When the 121Sb Mössbauer spectrum of Ba6Sb2PN (P21/c) is calculated with r2SCAN+rVV10, the antimony isomer shift referenced to InSb is 1.00 mm/s, the antimony nuclear quadrupole coupling e²Qq is 1.84 mm/s, the principal component of the electric field gradient at the antimony site is -4.20 ×10²¹ V/m² and the asymmetry parameter η of the Sb EFG tensor is 0.87.
When cesium iron fluoride (CsFeF₃) (C2/c, #15) is calculated with r2SCAN+U, the magnetisation μ0M is 0.19 T. Measurements on CsFeF3 (6H, P63/mmc) find a saturation moment per atom of 0.262 μB.